Computed values

At the BEEF-vdW level, the (111) surface plane of cubic MnIr3 (Pm-3m) (film thickness 4.4 Å) (remark: doubtful: it includes the strain energy of another functional's geometry) shows a surface energy γ of 2.24 J/m2.